Task: estimate the r2SCAN+D3(BJ) result for a two-dimensional crystal of TiHf$_{2}$Te$_{6}$ (R$\bar{3}$) (1-layer).
Answer: average nearest-neighbor distance 2.819 Å, thickness between the outermost atoms 3.461 Å and unit-cell parameter a 6.788 Å

Q: What does hybrid DFT (HSE06) give for the (100) surface of CsRb4Br5 (I4/mmm) (9.8 Å film)?
A: The average nearest-neighbor distance is 3.410 Å, the film thickness t from the outermost nuclear positions is 7.863 Å and the shortest interatomic distance is 3.369 Å.

Q: What does DFT (PBEsol) give for a (001)-cut slab of In$_{6}$Ir$_{4}$Ba (about 10 Å thick, orientation given in the ordered crystal's axes, with magnesium in place of the outermost indium)?
A: The average nearest-neighbor distance is 2.662 Å, the thickness between the outermost atoms is 8.684 Å and the substituent–host nearest-neighbor distance in the film is 2.645 Å.

Q: What does DFT (r2SCAN) give for the AuV (010) surface (P2$_{1}$/m) (t$_{film}$ = 6.9 Å)?
A: The average nearest-neighbor distance is 2.430 Å, the film thickness t from the outermost nuclear positions is 7.679 Å and the shortest interatomic distance is 2.116 Å.

Q: What does DFT (r2SCAN) give for the AlAu$_{2}$Ti (110) surface (P4/mmm) (t$_{film}$ = 8.6 Å)?
A: The average nearest-neighbor distance is 2.697 Å, the film thickness t from the outermost nuclear positions is 6.669 Å and the shortest interatomic distance is 2.630 Å.

Q: What does DFT (PBEsol) give for the (110) surface of SrMoF6 (I4/m) (4.3 Å film)?
A: The average nearest-neighbor distance is 2.004 Å, the film thickness t from the outermost nuclear positions is 3.757 Å and the shortest interatomic distance is 1.888 Å.

Q: What does hybrid DFT (HSE06) give for the VCsI$_{3}$ (10$\bar{1}$0) surface (P6$_{3}$/mmc) (t$_{film}$ = 13.8 Å) (remark: not the ground state)?
A: The average nearest-neighbor distance is 3.089 Å, the film thickness t from the outermost nuclear positions is 11.73 Å and the shortest interatomic distance is 2.850 Å.

Task: estimate the DFT (PBEsol) result for the CoFe$_{3}$Mn (110) surface (Imm2) (t$_{film}$ = 6.0 Å) (remark: doubtful).
Answer: average nearest-neighbor distance 2.397 Å, film thickness t from the outermost nuclear positions 4.046 Å and shortest interatomic distance 2.386 Å

Q: What does DFT (PBEsol) give for a (10$\bar{1}$0)-cut slab of SnAuSc (about 8 Å thick, orientation given in the ordered crystal's axes, with copper in place of the outermost gold)?
A: The average nearest-neighbor distance is 2.664 Å, the thickness between the outermost atoms is 6.639 Å and the substituent–host nearest-neighbor distance in the film is 2.525 Å.

Q: What does DFT (r2SCAN) give for the (10$\bar{1}$0) facet of BaIrO$_{3}$ (barium iridate) (P6$_{3}$mc) (t$_{film}$ = 9.9 Å)?
A: The average nearest-neighbor distance is 2.163 Å, the film thickness t from the outermost nuclear positions is 8.129 Å and the shortest interatomic distance is 2.002 Å.

Task: estimate the DFT (r2SCAN) result for the Al$_{2}$Au$_{4}$Sr$_{3}$ (010) surface (C2/m) (t$_{film}$ = 4.6 Å).
Answer: average nearest-neighbor distance 2.704 Å, film thickness t from the outermost nuclear positions 3.030 Å and shortest interatomic distance 2.499 Å

Task: estimate the DFT (PBEsol) result for the (010) surface of Fe2Ir (Cmcm) (13.2 Å film) (remark: not the ground state; doubtful).
Answer: average nearest-neighbor distance 2.485 Å, film thickness t from the outermost nuclear positions 11.59 Å and shortest interatomic distance 2.480 Å

Q: What does DFT (PBEsol) give for the CaMnNiP2(100) surface (I-4m2) (3.8 Å thick film)?
A: The average nearest-neighbor distance is 2.332 Å, the film thickness t from the outermost nuclear positions is 2.541 Å and the shortest interatomic distance is 2.160 Å.

Q: What does DFT (r2SCAN) give for the InRbPo (001) surface (Cmcm) (t$_{film}$ = 8.3 Å)?
A: The average nearest-neighbor distance is 3.293 Å, the film thickness t from the outermost nuclear positions is 5.766 Å and the shortest interatomic distance is 3.039 Å.

Q: What does DFT (PBEsol) give for the Pt$_{5}$Co (101) surface (P4/mmm) (t$_{film}$ = 10.6 Å)?
A: The average nearest-neighbor distance is 2.598 Å, the film thickness t from the outermost nuclear positions is 9.500 Å and the shortest interatomic distance is 2.508 Å.

Task: estimate the DFT (PBEsol) result for the CoFeBaP$_{2}$ (100) surface (I$\bar{4}$m2) (t$_{film}$ = 5.6 Å).
Answer: average nearest-neighbor distance 2.362 Å, film thickness t from the outermost nuclear positions 4.098 Å and shortest interatomic distance 2.110 Å